Computed values

Formula & Space group & Method & V/N [Å³/atom] \\
\hline
Al4PBi2Sb & P3m1 & SevenNet-0 (machine-learned potential) & 29.0 \\